DFT results

compound	space group	case	method	E − E(R-3m order, 100% unlike pairs) [meV atom⁻¹]
Al4 Co2 Pt1	#160	ordering with R3m symmetry, 50% of pairs unlike	PET-OMat-S (machine-learned potential)	-59.10